Compound	Symmetry	Functional	Result
Ge₂LaMgNi₂	P3̄m1, No. 164	r²SCAN	mean Bader charge (La) 1.50 e; mean Bader charge (Mg) 1.60 e; mean Bader charge (Ni) -0.66 e; mean Bader charge (Ge) -0.89 e
In₂MnZr₆	P6̄2m, No. 189	r²SCAN	bulk modulus 88 GPa
FePt	C2/m	r²SCAN	mean Bader basin volume (Fe) 10.4 Å³; mean Bader basin volume (Pt) 17.6 Å³
Ag₆AuIn	P6̄m2, No. 187	r²SCAN	elastic constant (C11) 148 GPa; elastic constant (C12) 89.2 GPa; elastic constant (C13) 74.0 GPa; elastic constant (C33) 167 GPa; elastic constant (C44) 24.9 GPa
Cr₄V₅Zn	P4/mmm, No. 123	r²SCAN	net moment 0.00 μB/atom
BPd₆Si₂	P6̄2m, No. 189	r²SCAN	interband ε2 (0.5 eV) 44; interband ε2 (0.75 eV) 16; interband ε2 (1 eV) 8.8; interband ε2 (1.25 eV) 10; interband ε2 (1.5 eV) 12; interband ε2 (2 eV) 15
As₂IrSi₃	P1, No. 1	r²SCAN	volume 18.1 Å³/atom
CuGaScZr	F4̄3m, No. 216	r²SCAN	nearest neighbours (Sc–Cu) 2.86 Å; nearest neighbours (Sc–Ga) 2.86 Å; nearest neighbours (Zr–Cu) 2.86 Å
Cu₄Pd₇Rh	P1̄, No. 2	r²SCAN	volume 13.8 Å³/atom
Bi₂KMg₂Rb	P4mm, No. 99	r2SCAN+rVV10	energy of formation -0.62 eV/atom
Ca2TiWO6	P21/c	r2SCAN+U	bulk modulus 187 GPa
ordered BaTe₀.₅Se₀.₅	R3̄m, No. 166	r2SCAN+rVV10 shifted to the HSE06 gap	refractive index at long wavelengths 2.27; electronic permittivity 5.15; refractive index at 589 nm 2.44; birefringence at long wavelengths 0.005; birefringence at 589 nm 0.001; onset of direct absorption at 1 per μm 2.75 eV